## fluorinated Ia-3 Y2O3(111) carrying 9.3 F per square nanometre, etch step *YF3 + HF(g) → *YF3-F + H (on 1 O), where F is shared with Y (HF splitting its H-F bond), 1.94 nm² supercell
r2SCAN+rVV10 results
remark: the surface has many forms, and lower ones may exist
newly formed Y–F bond distance in the product state: 2.50 Å